Calculated properties

(132)-oriented Mg4MnTe4Se surface (I-4), Mg-terminated, with Mg2MnTe4Se beneath, from the bulk band edges
functional: r2SCAN+rVV10
electron affinity: 3.33 eV

Ca6Sb2AsP (P21/c), O replacing Sb
functional: HSE
transition level above valence band (+1/0): 1.27 eV
transition level below conduction band (+1/0): 0.43 eV
transition level above valence band (0/-1): 1.68 eV
transition level below conduction band (0/-1): 0.01 eV

barium tetragermanate (P321), Fe replacing Ge, Wyckoff position 1a (0, 0, 0)
functional: r2SCAN with HSE06 band edges
remark: further charges may be stable
unpaired electrons (charge +1): 3
unpaired electrons (charge -1): 5

C16H14N4O6 (P21/c), F on O's site, site 4e at 0.17 0.14 0.02, in equilibrium with the phases into which the crystal would decompose
functional: r2SCAN+rVV10 with HSE06 band edges
formation energy with Fermi level in mid gap: 2.17 eV